First-principles data

Calculations on the (010) face of BaMo2F8 (barium molybdenum fluoride) (space group No. 71) (12.5-Å-thick slab) with r²SCAN (remark: not the ground state) yield a surface energy of 0.13 J/m2.